formula, symmetry, system, method, remark, result, experimental value
B3Al2As5, "C2, #5", "(100) face, thickness t = 4.1 Å", HSE06@PBE, -, VBM depth below vacuum 4.76 eV, -
HgCu2SiSe4, "I-4, #82", "In incorporated on the Si sublattice, 1 of 4 replaced", PET-MAD-S 1.6 (machine-learned potential), -, substitution energy -0.44 eV, -
NaNO2, Imm2, "(100) surface, 8.9 Å film", PET-OMat-S+D3(BJ) (machine-learned potential), -, γ_surf 0.34 J/m2, -
Pb3SSe2, Immm, "(001) surface, 13.0 Å film", PBE, -, VBM depth below vacuum 4.71 eV, -
NbBaSbO6, "P312, #149", -, PBEsol, -, average electron effective mass 0.59 m_0, -
GeSSe, "P2/m, #10", "isolated sheet, thickness of 5 layers", r2SCAN, -, VBM depth below vacuum 5.92 eV, -
CrTi3N4, "C2/m, #12", -, SevenNet-0 (machine-learned potential), without LO-TO splitting, maximum zone-center phonon frequency (no LO-TO splitting) 545 cm⁻¹, -
SnTiS4, -, "thin film exposing the (110) face, film thickness ~8 Å, plane indexed on the ordered lattice, Se replacing the outermost S atoms", HSE06, -, VBM depth below vacuum 6.55 eV, -
iron triiodide, "P-31m, #162", "neutral I interstitial, simulation box of 24 atoms", rev-vdW-DF2, -, density of electronic states g(E) within roughly 0.4 eV on either side of the Fermi level 0.936 states/eV per atom; spin polarisation in the vicinity of the Fermi level -21.87 %; net spin magnetization integrated over the cell 20.67 μB; maximum site-projected spin moment 3.264 μB, -
C49 hafnium disilicide, "Cmcm, #63", "(001) face, thickness t = 9.1 Å", r2SCAN, -, computed electronic band gap 0.00 eV, "bulk HfSi2 (Cmcm): band gap 0 eV (metallic, no gap)"
Al2Ni3Be, "Cmmm, #65", "(010) face, thickness t = 18.0 Å", PBE, -, density of electronic states g(E) within roughly 0.2 eV on either side of the Fermi level 0.482 states/eV per atom, -
WSTe, P-6m2, "neutral Te vacancy, 24-atom cell, from the pure elements", MACE-MPA-0+D3(BJ) (machine-learned potential), -, E_form 1.49 eV, -
YLiS2, "R-3m, #166", "neutral Li monovacancy, supercell size: 28 atoms, reference: pure elements", PBEsol, -, E_form 3.56 eV, -
hexagonal titanium diboride, -, "(11-20) face, thickness t = 10.6 Å", PBE, doubtful: it includes the strain energy of another functional's geometry, γ_surf 4.07 J/m2, -
Ga5P2N2As, Cm, -, PBE+D3(BJ), doubtful: it includes the strain energy of another functional's geometry, excess enthalpy over a mechanical mixture of Cm Ga5P4As and Cm Ga5N4As 73.95 meV per atom, -
caesium iodide, "Fm-3m, #225", "Cl incorporated on the I sublattice, 1 of 16 replaced", SevenNet-l3i5 (machine-learned potential), -, substitution energy -0.59 eV, -
B1 barium monoselenide, -, -, PBEsol, -, length of lattice vector a 6.579 Å; density ρ 5.046 g/cc; mean nearest-neighbor separation 3.289 Å; minimum atomic pair distance r_min 3.289 Å, "a = 6.6 Å, density 5.02 g/cm³ (cubic, 298 K)"
zinc silicon nitride, "R3m, #160", "neutral interstitial O, supercell size: 28 atoms, reference: pure elements", PBEsol, -, E_form -0.06 eV, -
GeSb2S2Te2, R3m, -, HSE06, -, computed electronic band gap 0.63 eV, -
InGaSSe, P3m1, "sheet, 2 layers", PBE+D3, -, hole effective mass (harmonic mean over directions) 0.392 m_0, -
HgZnTe2, R3m, "(11-20) surface, 6.7 Å film", HSE06, -, VBM depth below vacuum 5.50 eV, -
InGa3As3Bi, "Amm2, #38", -, PBEsol, -, average volume per atom 26.1 Å^3/atom, -
TiSiC2, "P63mc, #186", "(10-10) face, thickness t = 14.0 Å", PBE, -, mean nearest-neighbor separation 1.910 Å; vertical distance between the film's topmost and bottommost nuclei 13.28 Å; minimum atomic pair distance r_min 1.789 Å, -
GeSb2SeTe3, "R3m, #160", "isolated sheet, thickness of 2 layers", rev-vdW-DF2, -, mean nearest-neighbor separation 2.935 Å; vertical height h between the lowest and highest atoms 24.68 Å; avg. interlayer spacing 13.69 Å, -